First-principles data

compound & case & method & remark & result \\
\hline
CH3CHO on Si-terminated CoSi2(111) & - & r²SCAN+rVV10//rev-vdW-DF2 & the same calculation in rev-vdW-DF2 missed its lab check & adsorbate binding energy (negative = attractive) -1.29 eV; formation energy taking CH4(g), H2O(g) and H2(g) as reference states 1.58 eV \\
BH3 adsorbed on Ir(211) & - & RPBE//rev-vdW-DF2 & the same calculation in rev-vdW-DF2 missed its lab check; some starts fell apart, so it may be short-lived & adsorbate binding energy (negative = attractive) -1.85 eV \\
SF6 adsorbed on Si0.5Ge0.5(100)-(2×1), with one H on each dimer atom & coverage 0.82 per nm², intact & RPBE-D3//r²SCAN+rVV10 & not checked against measurements; one random arrangement of the alloy; at best metastable, as a reacted form is lower in r2SCAN+rVV10 & electronic adsorption energy ΔE_ads, exothermic negative -0.19 eV \\
O2 on F-terminated monoclinic HfO2(-111), 18.3 F per nm² & coverage 0.76 per nm², intact & HSE06-D3//r²SCAN+rVV10 & not checked against measurements; the surface is metastable, as it has a lower form & electronic adsorption energy ΔE_ads, exothermic negative -0.11 eV \\
CN bound to hydroxylated α-Al2O3(0001), areal density of bridging OH 15.3/nm² & coverage 0.73 per nm², intact & HSE06-D3//r²SCAN+rVV10 & not checked against measurements & electronic adsorption energy ΔE_ads, exothermic negative -1.19 eV \\
SiHBr3 adsorbed on the Si-terminated TiSi(210) surface (b < c < a) & - & optB88-vdW//rev-vdW-DF2 & the same calculation in rev-vdW-DF2 missed its lab check; some starts fell apart, so it may be short-lived & adsorbate binding energy (negative = attractive) -1.76 eV; formation energy taking HBr(g), SiH4(g) and H2(g) as reference states -4.12 eV \\
Zr(NMe2)4 adsorbed on a free monolayer of MoS2, with one top S in 16 missing & coverage 0.72 per nm², intact & RPBE-D3//r²SCAN+rVV10 & not checked against measurements; the gap nearly closes, so it's sensitive to the cell and method; a bond of the surface opens & electronic adsorption energy ΔE_ads, exothermic negative -0.97 eV \\
atomic H adsorbed on α-cristobalite SiO2(101) with 4.9 OCH3 per nm² & coverage 0.61 per nm² & rev-vdW-DF2//r²SCAN+rVV10 & not checked against measurements; at best metastable, as a reacted form is lower in r2SCAN+rVV10 & electronic adsorption energy ΔE_ads, exothermic negative -0.08 eV; E(adsorbate/surface) − E(surface) − ½E(H2) 2.35 eV \\